Calculated properties

Within DFT-PBEsol, TiMnPdCd (Pmmm) (remark: doubtful) is found to have a net magnetic moment of 0.28 μB/atom.

Within DFT-PBEsol, Sc4BiS3 (Pmmm) is found to have a density of states within about 0.2 eV of the Fermi level of 0.485 states/eV per atom.

Within SevenNet-l3i5 (machine-learned potential), Co2NiO3 (P-3m1) (remark: not the ground state; doubtful: it relaxed to a cell whose proportions differ from the given one's by over 8%) is found to have a lowest optical phonon at the zone centre (negative if imaginary) of 85.84 cm⁻¹.

InAl3SbAs3 (P3m1) was studied in DFT-r2SCAN, where its hole mass (harmonic mean over directions) equals 0.248 m_e.